Calculated properties

When InBNP in R3m is calculated with LDA, the G_Hill is 78.94 GPa, the Hill-averaged Young's modulus is 199.2 GPa, the second-order elastic constant C11 is 255.7 GPa, the second-order elastic constant C12 is 72.24 GPa and the second-order elastic constant C13 is 64.72 GPa.